First-principles data

perovskite compound PbTiO3, P4mm phase, (001) film, biaxial strain of -2%, a ≤ b in pseudocubic notation by r2SCAN+rVV10 (remark: not checked against measurements; the cell is polar, so this may be a frozen ferroelectric's response) -> ionic polarization from formal charges 55.8 μC/cm²
bare C54-TiSi2(001) versus amorphous HfO2 with 6.7 OH per nm², initial uptake of tetrakis(dimethylamido)hafnium after the inhibitor butanethiol (100 Pa; a layer with a one-molecule gap in each cell wherever it stays), precursor at 10 Pa by transition-state theory on optB88-vdW//r2SCAN+rVV10 (no better than guessing on published processes) (remark: r2SCAN+rVV10 missed its lab check on sticking probabilities; first steps on ideal surfaces, not a film's selectivity; one patch of a glass that a learned potential made; the slab has a lower form; this approach missed its lab check on selectivity; uptake on HfO2 is rough; uptake on TiSi2(001) is rough) -> log10 of the uptake rate on TiSi2(001) over that on HfO2 (150 °C) -26.0, log10 of the uptake rate on TiSi2(001) over that on HfO2 (250 °C) -23.1, log10 of the uptake rate on TiSi2(001) over that on HfO2 (350 °C) -20.7
bare amorphous InGaZnO4 substrate, surface Zn atom (bonded to 3 O, and to Cl of the adsorbate; 1.7 Å below the adsorbate-free surface's top heavy atom) beside intact adsorbed ZrCl4, areal coverage of 0.86 per square nanometer by r2SCAN ΔSCF on r2SCAN+rVV10 geometries (remark: its lab check passed, but had no case like this; one small patch, and a learned potential made the glass; its calibration, in a metal, may not carry over) -> core-level Zn 2p3/2 binding energy (from the vacuum level of the adsorbate-free surface, calibrated to one measured line) 1027.73 eV
single V adatom on a free-standing pristine 1T-HfS2 monolayer by r2SCAN+rVV10 (remark: this method missed its lab check; the saddle is unconfirmed; an electronic state is unsure; may not be converged) -> energy relative to the free atom (at the transition state for passing through) -0.39 eV, energy relative to bulk V (at the transition state for passing through) 4.52 eV
4H-carborundum, H-O pair (H_{i}–O_{C}), 4H polytype, charge 0, spin 1/2, on the quasi-cubic site of C, about C1 symmetry, nucleus: Si with 4 C at 1.88 to 1.89 Å, 2.96 Å from the atom with the most spin by r2SCAN on HSE06 geometries (remark: this charge is never the stable one; rough, as it's sensitive to the k-mesh; the isotropic part lacks core polarization) -> isotropic ²⁹Si hyperfine coupling a -20.2 MHz, axial ²⁹Si hyperfine coupling b (A∥ = a + 2b) -2.25 MHz
gas-phase dissociative ionization e⁻ + IrCp(C2H4)2 → Ir(C2H4)2 + Cp⁺ + 2 e⁻ by B2GP-PLYP-D3(BJ)//ωB97X-D3(BJ) (remark: not checked against measurements) -> thermochemical threshold energy at 0 K 12.21 eV
amorphous InGaZnO_x (In/Ga/Zn molar ratio 1/3/2), O atom (bonded to 2 Ga and 1 Zn; 3.15 Å from the defect) at an O vacancy (charge +2; the missing O was bonded to 2 In and 1 Zn; nearest metals In at 2.2 Å, In at 2.5 Å, Zn at 2.7 Å, Ga at 3.4 Å and Ga at 3.5 Å) by LAK on r2SCAN geometries (remark: such values missed their lab check; a learned potential made the glass; includes a lasting rearrangement of the glass) -> quadrupole coupling C_Q of ¹⁷O -4.61 MHz
antipolar orthorhombic (Pbca) ZrO2 with Y on 6.25% of the cation sites and compensating vacancies on 1.56% of the O sites, stress-free, one quasi-random Zr30Y2O63 cell by r2SCAN+rVV10 -> shortest edge of the pseudocubic cell 5.049 Å, middle edge of the pseudocubic cell 5.112 Å, longest edge of the pseudocubic cell 5.271 Å